Calculated properties

According to r²SCAN, an O atom (bonded to 1 In and 3 Zn; to 4 Zn without the defect; 2.62 Å from the defect) at interstitial H (charge -1; as H on metal; nearest metals Zn at 1.7 Å, Zn at 1.7 Å, Zn at 1.8 Å, In at 2.9 Å and Zn at 3.3 Å) in amorphous mixed oxide of indium, gallium and zinc in the atomic proportions 5:1:6 (remark: such values missed their lab check; a learned potential made the glass; usually not the lowest form at this charge; includes a lasting rearrangement of the glass) has a C_Q(¹⁷O) of 3.49 MHz and an EFG tensor asymmetry of 0.40. At the r2SCAN+rVV10 level, the etch step *Zn + *OH + HBr(g) → *Zn-Br + H2O(g) (HBr turning OH into H2O, with its Br going to Zn) on amorphous InGaZnO4 surface with an OH density of 6.9 nm⁻² (simulation cell with a 1.16 nm² cross-section parallel to the surface) (remark: one patch of a glass that a learned potential made; the surface is metastable, as it has a lower form) shows a ΔZPE of reaction (separated reactants → separated products) of 0.06 eV. According to rev-vdW-DF2, Ru/Si-terminated CsCl-type RuSi(110) with one Ru atom replaced by Ga at a depth of 4.2 Å has a vertical position of Ga above the clean surface's outermost atoms of -4.15 Å, an off-centre displacement of the gallium atom of 0.09 Å, a nearest-neighbor Ga–Si distance of 2.61 Å, a nearest-neighbor Ga–Ru distance of 2.75 Å, a Bader charge on Ga of 0.32 e and a maximum displacement of the host atoms of 0.17 Å. According to PBE0-D3(BJ)//ωB97X-D3(BJ), the gas-phase dissociative electron attachment e⁻ + AlMe3(OH2) → AlMe2(OH2) + CH3⁻ (remark: not checked against measurements) has a thermodynamic threshold energy at 0 K of 3.58 eV. At the TASK level, an O vacancy near the interface of amorphous Al2O3 on amorphous InGa3Zn2O8 (0.4 Å into the amorphous Al2O3 from interface 2, at a site bonded to 2 Al + 1 Ga + 1 In) (remark: one site in one model; one charge is only metastable; includes a wider rearrangement of the stack; not converged with the cell's size; a lower structure may be missing; the same calculation in HSE06 missed its lab check) shows a trap energy E_T − E_V for the +2/+1 transition, with respect to the a-InGa3Zn2O8 valence band of 3.63 eV. At the RPBE on rescaled PBEsol geometries level, the loosely packed step along the [11-2] direction on the (111) facet of aluminum in Fm-3m (1 ML high, unreconstructed) (remark: the same calculation in r2SCAN+rVV10 missed its lab check; not converged with the slab's thickness or the k-mesh; not resolved from 1) shows a ratio of step energies (this one's per length to that of the A step (close-packed, with a square microfacet)) of 1.04. At the r²SCAN level, an In atom (neighbours O at 2.07, 2.13, 2.15, 2.16, 2.24 and 2.37 Å; nearest metal Zn at 2.94 Å; 2.81 Å from the defect) at interstitial H (charge +1; as a hydroxyl; nearest metals In at 2.5 Å, In at 2.6 Å, In at 2.8 Å, Ga at 3.1 Å and In at 3.1 Å) in amorphous mixed oxide of indium, gallium and zinc in the atomic proportions 4:1:1 (remark: not checked against measurements; a learned potential made the glass; without the cell's charged background, about 0.2 eV higher per unit of positive charge; with the core hole its sign may differ) shows an initial-state ΔBE(In 1s) vs. the In mean in the defect-free film of 0.17 eV and an initial-state In 1s core-level shift (CLS) from the same atom's binding energy in the pristine structure of 0.46 eV. According to HISS, Co on Hf's site in HfZrO4 in Pc (net spin 4 μB at charge -1 and 3 μB at charge -2) (remark: the host also self-traps holes; from an extrapolated curve; such barriers missed their lab check, and real ones can be far lower) has a classical thermal barrier for hole capture from the 1D configuration-coordinate model, starting charge state -2 of 0.33 eV. At the rev-vdW-DF2 level, an ordered monolayer of the phosphonic acid C11H25O4P (R-PO(OH)2 → RPO3H* + ½ H2, R = 11-hydroxyundecyl) on bare W(110) (3.54 molecules per nm², 1 per cell) (remark: this kind of calculation missed its lab check; such changes were mostly too negative) shows a ΔΦ of -1.93 eV. According to r²SCAN, Si substituting for Ir at the metastable form of the coincidence interface of IrAl(110) with O-terminated α-quartz SiO2(0001) (substituting on the most open Ir site, one solute atom per 1.27 nm², matched at 10:6 surface cells, rotated by 0°, SiO2 strained by 1.4% and -0.6%) (remark: not checked against measurements; an idealized interface, with no sites tried inside the SiO2; the partner has distorted; the clean interface may be only metastable; the host has moments that may be an artifact) has a segregation energy E_seg (zero: solute substituting in bulk IrAl, negative: bound) of -6.20 eV. According to r2SCAN+rVV10, a single nitrogen atom on a perfect, unsupported monolayer of hexagonal BN (where it comes down on the surface) has a total magnetic moment of 1 Bohr magnetons. At the r²SCAN level, Ni_i migration in tantalum hemicarbide in P-3m1 shows a QTAIM charge of Ni in the ground-state configuration of -1.58 e, a m_Ni, lowest-energy state of 0.0 Bohr magnetons, a defect relaxation volume in the ground state of 14.0 Å³, a nearest nickel-tantalum separation in the lowest-energy state of 2.26 Å and a nearest nickel-carbon separation in the lowest-energy state of 2.51 Å.